First-principles data

C on O's site next to interstitial Li in alpha-quartz SiO2 (space group P3221) (net spin 1 μB at charge 0 and 0 μB at charge -1) was studied in r2SCAN meta-GGA (remark: from an extrapolated curve; such barriers missed their lab check, and real ones can be far lower), where its E_b,p (classical, CC diagram, q = -1 before capture) equals 1.59 eV.
Within r2SCAN meta-GGA, a Tc_{Zr} center in baddeleyite (zirconia) (N↑ − N↓ equivalent to 3 μB at q = 0 and 2 μB at q = -1) (remark: from an extrapolated curve; such barriers missed their lab check, and real ones can be far lower) is found to have a classical barrier to electron trapping by the defect in charge state 0, from configuration-coordinate curves of 0.01 eV.